Simulation summary

Ta2GaC MAX phase in P63/mmc, no. 194 by WC => density of states within about 0.4 eV of the Fermi level 0.342 states/eV per atom
Y-Mn-Pt compound YMnPt6 in P4/mmm, no. 123, substitutional palladium impurity at the platinum site (next to 8 Pt and 4 Y), 1/24 substitution by r2SCAN meta-GGA => substitution energy 0.2 eV
Hf-Nb-Sn compound HfNbSn in I4/mmm, no. 139, (1 0 0) slab, film thickness 4.0 Å by DFT (PBEsol) => surface energy 2.0 J/m2
Ta-Fe-Co compound Ta4FeCo in I422, no. 97, (1 0 0) slab, film thickness 12.1 Å by DFT (PBEsol) => calculated band gap 0.0 eV